1. am-InGaZnO4, In atom (bonded to 6 O; 3.85 Å from the defect) at an O vacancy (charge +2; the missing O was bonded to 3 In and 1 Zn; nearest metals In at 2.2 Å, Zn at 2.3 Å, In at 2.4 Å, In at 2.6 Å and Ga at 3.1 Å): HSE06 on r²SCAN geometries (remark: such values missed their lab check, which had only other elements; a learned potential made the glass) ¹¹⁵In NMR quadrupolar coupling parameter C_Q 320 MHz
2. amorphous mixed oxide of indium, gallium and zinc in the atomic proportions 4:1:1, In atom (bonded to 6 O; 2.56 Å from the defect) at interstitial H (charge +1; as a hydroxyl; nearest metals In at 2.3 Å, In at 2.6 Å, Zn at 2.6 Å, In at 2.6 Å and In at 2.8 Å): HSE06 on r²SCAN geometries (remark: such values missed their lab check, which had only other elements; a learned potential made the glass) ¹¹⁵In NMR quadrupolar coupling parameter C_Q -160 MHz
3. am-In2O3, In atom (bonded to 5 O at 2.06 to 2.24 Å), defect-free, quenched sample 2: LAK on r²SCAN geometries (remark: such values missed their lab check, which had only other elements; a learned potential made the glass) ¹¹⁵In NMR quadrupolar coupling parameter C_Q 178 MHz
4. amorphous mixed oxide of indium, gallium and zinc in the atomic proportions 1:2:1, In atom (bonded to 5 O; 3.63 Å from the defect) at an O vacancy holding two H (charge 0; as two H on metals; the missing O was bonded to 1 In, 2 Ga and 1 Zn; nearest metals Ga at 1.8 Å, Ga at 2.1 Å, In at 2.1 Å, Zn at 2.6 Å and Zn at 3.6 Å): LAK on r²SCAN geometries (remark: such values missed their lab check, which had only other elements; a learned potential made the glass) ¹¹⁵In NMR quadrupolar coupling parameter C_Q 242 MHz
5. amorphous mixed oxide of indium, gallium and zinc in the atomic proportions 5:1:6, In atom (bonded to 6 O; 3.30 Å from the defect) at interstitial H (charge -1; as H on metal; nearest metals Zn at 1.9 Å, In at 2.0 Å, In at 2.2 Å, Zn at 3.2 Å and Ga at 3.3 Å): LAK on r²SCAN geometries (remark: such values missed their lab check, which had only other elements; a learned potential made the glass; usually not the lowest form at this charge) ¹¹⁵In NMR quadrupolar coupling parameter C_Q 188 MHz
6. amorphous In-Ga-Zn oxide (In:Ga:Zn = 3:1:2), In atom (bonded to 6 O; 3.69 Å from the defect) at interstitial H (charge -1; as H on metal; nearest metals Zn at 1.8 Å, In at 1.9 Å, In at 2.8 Å, Zn at 3.1 Å and Ga at 3.3 Å): LAK on r²SCAN geometries (remark: such values missed their lab check, which had only other elements; a learned potential made the glass; usually not the lowest form at this charge) ¹¹⁵In NMR quadrupolar coupling parameter C_Q 93 MHz
7. amorphous mixed oxide of indium, gallium and zinc in the atomic proportions 4:2:3, In atom (with a share of the trapped electrons; neighbours O at 2.10, 2.18, 2.21 and 2.22 Å; nearest metal Ga at 2.91 Å; 4.66 Å from the defect) at interstitial H (charge -1; as a hydroxyl; nearest metals Ga at 2.4 Å, Zn at 2.5 Å, Ga at 2.8 Å, Ga at 2.9 Å and In at 3.0 Å): LAK on r²SCAN geometries (remark: such values missed their lab check, which had only other elements; a learned potential made the glass; it may ionize in a larger cell; metals trap two of the electrons, and in HSE06 such forms are almost never as stable as charge +1; includes a lasting rearrangement of the glass; the sign means little, as η is near 1) ¹¹⁵In NMR quadrupolar coupling parameter C_Q -302 MHz, asymmetry parameter of the nuclear quadrupole interaction 0.97
8. amorphous mixed oxide of indium, gallium and zinc in the atomic proportions 3:1:1, In atom (bonded to 6 O; 3.12 Å from the defect) at interstitial H (charge -1; as a hydroxyl; nearest metals In at 2.7 Å, In at 2.8 Å, In at 2.9 Å, In at 3.0 Å and Zn at 3.1 Å): r²SCAN (remark: such values missed their lab check, which had only other elements; a learned potential made the glass; metals trap two of the electrons, and in HSE06 such forms are almost never as stable as charge +1; includes a lasting rearrangement of the glass) ¹¹⁵In NMR quadrupolar coupling parameter C_Q 199 MHz, asymmetry parameter of the nuclear quadrupole interaction 0.71